At the rev-vdW-DF2//r2SCAN+rVV10 level, the reaction OH* + aniline → NHPh* + H2O on β-Si$_{3}$N$_{4}$(0001) with 6.0 × 10¹⁴ cm⁻² OH and 6.0 × 10¹⁴ cm⁻² NH (simulation cell cross-section 1.50 nm²) (remark: r2SCAN+rVV10 missed its lab check on barriers; the slab has a lower form) shows an activation barrier (from the adsorbed state) of 2.48 eV and a transition-state energy (relative to the separated reactants) of 1.78 eV.

According to PBE0-D3(BJ)//ωB97X-D3(BJ), dissociative electron capture by gaseous SnH$_{2}$F to give SnH$_{2}$ + F⁻ (remark: not checked against measurements) has a thermochemical threshold energy at 0 K of 0.62 eV.

At the r2SCAN+rVV10//rev-vdW-DF2 level, cyclo[CCCCHCHCH]* on Al-terminated Al$_{3}$Ti(110) (remark: the same calculation in rev-vdW-DF2 missed its lab check) shows a formation energy (against CH4(g) and H2(g)) of 8.58 eV.

According to LAK on r2SCAN geometries, a Zn atom (bonded to 3 O; to 4 O without the defect; 2.14 Å from the defect) at an O vacancy holding two H (charge +2; as one H on metal and a hydroxyl; the missing O was bonded to 4 Zn; nearest metals Zn at 2.1 Å, Zn at 2.2 Å, Zn at 2.3 Å, Zn at 2.8 Å and Zn at 3.7 Å) in amorphous GaZnO_x (Ga/Zn = 1/5) (remark: such values missed their lab check; a learned potential made the glass) has a quadrupole coupling C_Q of ⁶⁷Zn of 51.6 MHz.

According to HSE, Ti on an outer site of S in free-standing monolayer TiS3 has a highest stable charge of 1 e and a lowest stable charge of 0.00 e.

At the RPBE//r2SCAN+rVV10 level, the reaction 1/2 F2(g) → F(surface) on Mo(110), with half a layer of O in threefold hollows (2×1), after adsorbing 7.2 F per nm² (1.12 nm² cell) (remark: r2SCAN+rVV10 missed its lab check; a rebuilt layer, which a real surface needn't reach) shows a mean reaction energy (from zero up to this coverage) of -3.26 eV and a mean reaction energy (from 3.6 per nm² up to this coverage) of -3.17 eV.

At the HSE06 on r2SCAN geometries level, an O atom (bonded to 2 Ga and 1 Zn; 2.82 Å from the defect) at an O vacancy holding one H (charge -1; as H on metal; the missing O was bonded to 3 Ga; nearest metals Ga at 1.8 Å, Ga at 2.4 Å, Ga at 2.5 Å, Ga at 2.6 Å and Zn at 3.0 Å) in amorphous Ga-Zn oxide (Ga:Zn = 2:1) (remark: such values missed their lab check; a learned potential made the glass; metals trap two of the electrons, and in HSE06 such forms are almost never as stable as charge +1; the sign means little, as η is near 1) shows a quadrupole coupling C_Q of ¹⁷O of 4.47 MHz.

According to LAK on r2SCAN geometries, a Zn atom (bonded to 5 O; to 4 O without the defect; 2.40 Å from the defect) at interstitial H (charge -1; as a hydroxyl; nearest metals Zn at 2.4 Å, Zn at 2.4 Å, Ga at 2.5 Å, Zn at 2.6 Å and Ga at 2.8 Å) in a-InGaZnO (In:Ga:Zn = 4:2:3) (remark: such values missed their lab check; a learned potential made the glass; it may ionize in a larger cell; metals trap two of the electrons, and in HSE06 such forms are almost never as stable as charge +1) has a quadrupole coupling C_Q of ⁶⁷Zn of 20.5 MHz.

At the r²SCAN level, the S_Al substitutional defect at the Al$_{3}$Sc(111)/Ti(0001) coincidence-lattice interface (on the Al site 0.6 Å from the interface, 1 solute atom per 0.87 nm², 1:4 surface cell match, 0° rotation, Ti strained by -1.6% and -1.6%) (remark: not checked against measurements; an idealized interface, with no sites tried inside the Ti) shows a segregation energy from a substitutional site in bulk Al3Sc (negative if bound) of -1.40 eV.

According to LC-ωPBE-D3(BJ)/SMD//B3LYP-D4 with no outer waters, the aqueous equilibrium [Cu(H2O)6]²⁺ + C6H4N3⁻ ⇌ [Cu(C6H4N3)(H2O)4]⁺ + 2 H2O (ligand, in any protonation state: benzotriazole) (remark: the same calculation in ωB97M-V/SMD missed its lab check; the method's mean absolute error on like measurements is 8.8 log units) has a log10 of the binding constant at 25 °C of 14.4.

According to LAK on r2SCAN geometries, an O atom (bonded to 2 In and 2 Ga at 1.86 to 2.34 Å) in InGaZnO$_{4}$ with an amorphous structure (quenched structure 5, no defects) (remark: such values missed their lab check; a learned potential made the glass) has a quadrupole coupling C_Q of ¹⁷O of 3.00 MHz.

At the r2SCAN+rVV10 level, the reaction SiMe2(nOct)(NMe2) → SiMe2(nOct)* + NMe2* (SiMe2(nOct)(NMe2) = (dimethylamino)dimethyl(octyl)silane) on amorphous Al$_{2}$O$_{3}$ surface with an OH density of 7.2 nm⁻² (simulation cell cross-section 2.22 nm²) (remark: one patch of a glass that a learned potential made; the slab has a lower form) shows a Si-O distance at the transition state (a bond that the reaction forms) of 1.90 Å, a N-Al distance at the transition state (a bond that the reaction forms) of 1.88 Å, a Si-N distance at the transition state (a bond that the reaction breaks) of 2.22 Å and a lower bound on the transition state's imaginary frequency of 108 cm-1.

According to HSE, V_N near the Al$_{0.25}$Ga$_{0.75}$N/GaN(0001) interface, with the Al$_{0.25}$Ga$_{0.75}$N pseudomorphic (6.1 Å into the Al0.25Ga0.75N from interface 1, the Ga face, (0001), of GaN against Al0.25Ga0.75N, at a site bonded to 1 Al + 3 Ga, Fermi level at the VBM of GaN, against N2 molecules) (remark: one site in one model; not checked against measurements) has a formation energy (charge +3) of 0.43 eV, a formation energy (charge +2) of 0.98 eV, a formation energy (charge +1) of 1.43 eV, a formation energy (charge 0) of 4.58 eV and a formation energy (charge -1) of 7.90 eV.

According to r²SCAN, interstitial Cr ($\mathrm{Cr_{i}}$) diffusion in w-AlN (path: the lowest for long-range travel within one plane, charge +3) (remark: a rival form or path lies close; the supercell may bias an open shell's anisotropy; not checked against measurements) has a migration barrier at a hydrostatic volume change of -1.5% of 2.527 eV, a migration barrier at a hydrostatic volume change of +1.5% of 2.372 eV, a migration barrier at -2% biaxial strain in the (001) plane of 2.516 eV, a migration barrier at +2% biaxial strain in the (001) plane of 2.345 eV, a migration barrier at -1% strain under uniaxial stress along [100] in the most favourable orientation of 2.416 eV and a migration barrier at +1% strain under uniaxial stress along [100] in the most favourable orientation of 2.358 eV.

According to ωB97X-D3(BJ), the gas-phase reaction HfCp2Cl2 + cyclo[CH2SiH2CH2SiH2] → Hf(CH2SiH2CH2SiH2Cl)Cp2Cl (second reactant: a molecular model of a carbosilane ring of two Si; surface modeled: a low-k organosilicate) has a Hirshfeld charge on the Hf in the product of 0.53 e and a Hirshfeld charge on the Si at the reaction site in the product of 0.33 e.

At the transition-state theory on rev-vdW-DF2//r2SCAN+rVV10 level, the reaction Ru(acac)2(CO)2 → Ru(acac)(CO)2* + acac* (Ru(acac)2(CO)2 = bis(acetylacetonato)dicarbonylruthenium) on model native oxide of W: a-WO$_{3}$, 4.1 OH nm⁻² (1.46 nm² supercell, gas pressure 10 Pa) (remark: this method missed its lab check on sticking probabilities; one patch of a glass that a learned potential made; with estimated vibrations) shows a log10 of the rate constant of the reaction from the adsorbed state in s⁻¹ (250 °C) of -9.4.

According to r2SCAN + SOC + Boltzmann transport with a constant mean free path, Y$_{2}$Pd$_{2}$In (P4/mbm, No. 127) (cell and coordinates from the r²SCAN meta-GGA) (remark: not checked against measurements) has a transverse orbital magnetoresistance Δρ/ρ (averaged over three axes, with field times mean free path at 100 T nm) of 4.4 %, a transverse orbital magnetoresistance Δρ/ρ (averaged over three axes, with field times mean free path at 1000 T nm) of 92 %, a longitudinal orbital magnetoresistance Δρ/ρ (averaged over three axes, with field times mean free path at 100 T nm) of 0.90 % and a longitudinal orbital magnetoresistance Δρ/ρ (averaged over three axes, with field times mean free path at 1000 T nm) of 10 %.

At the RPBE level, Si at the [1$\bar{1}$0]-tilt Σ11 (113) symmetric grain boundary in fcc Rh (boundary loaded with 1.19 solute atoms per nm²) (remark: the same calculation in r2SCAN missed its lab check) shows a segregation energy from its most stable site in bulk Rh (negative if bound) (most stable site) of -0.29 eV.

According to r2SCAN+rVV10, one CH4 molecule in organosilicate glass (SiCOH) with 25% of its bridges as Si-CH$_{2}$-Si (Si$_{32}$C$_{16}$O$_{48}$H$_{32}$ model) (at rest in the lowest-energy site of one cell, centered 2.69 Å from the nearest atom of the pristine glass, shortest H–H contact 2.36 Å) (remark: the glass is a bond-switching model) has a Bader charge of the molecule of 0.00 e, a longest bond length in the molecule of 1.093 Å, a largest displacement of an atom of the glass of 0.08 Å and a strain energy of the glass of 0.01 eV.

According to HSE06-D3//r2SCAN+rVV10, HCl on unpassivated Si(111) (2×2) with adatoms and rest atoms (molecular adsorbate, areal density 0.65 nm⁻²) (remark: the same calculation in r2SCAN+rVV10 missed its lab check; at best metastable, as a reacted form is lower in r2SCAN+rVV10) has an adsorption energy (negative if bound) of -0.43 eV.

According to rev-vdW-DF2 on r2SCAN+rVV10 geometries, single Y atom on freestanding graphene with a H-terminated four-atom hole (one C and its three neighbours), one H on each of 6 rim atoms (remark: the same calculation in r2SCAN+rVV10 missed its lab check) has a binding energy (at its deepest site, against the free atom, positive if bound) of 3.59 eV, an energy relative to the free atom (at the transition state for passing through) of -3.12 eV, an energy relative to an adatom on the pristine sheet (at its deepest site) of -1.89 eV and an energy relative to an adatom on the pristine sheet (at the transition state for passing through) of -1.43 eV.

According to ωB97M-V//PBE0-D3(BJ), the gas-phase reaction Ba(NEt2)2 → Ba(NHEt)(NEt2) + C2H4 (remark: not checked against measurements) has a reaction enthalpy at 298 K of 79.8 kJ/mol, a Gibbs energy of reaction at 298 K and 1 bar of 30 kJ/mol, a Gibbs energy of reaction at 500 K and 1 bar of -5 kJ/mol and a Gibbs energy of reaction at 700 K and 1 bar of -40 kJ/mol.

According to transition-state theory on optB88-vdW//r2SCAN+rVV10, the reaction O-H* + HfCpCl3 → O-HfCl3* + CpH (HfCpCl3 = trichloro(cyclopentadienyl)hafnium) on amorphous SiO$_{2}$ surface with an OH density of 4.1 nm⁻² (1.45 nm² supercell, gas pressure 10 Pa) (remark: r2SCAN+rVV10 missed its lab check on sticking probabilities; includes a surface proton's move; one patch of a glass that a learned potential made; the adsorbed and transition states count from slightly different forms of the surface; the reference surface relaxed to a lower form; the slab has a lower form; with estimated vibrations) has a log10 of the net rate per site in s⁻¹, ignoring competing reactions (150 °C) of -1.6, a log10 of the net rate per site in s⁻¹, ignoring competing reactions (250 °C) of -1.8, a log10 of the net rate per site in s⁻¹, ignoring competing reactions (350 °C) of -1.9 and a log10 of the net rate per site in s⁻¹, ignoring competing reactions (450 °C) of -1.9.

At the RPBE at r2SCAN's lattice level, Al on C's site next to interstitial H in C (Fd-3m) (charge 0, Cs symmetry, local vibrational mode: the 2nd highest of 2) shows a harmonic wavenumber of 2128 cm-1.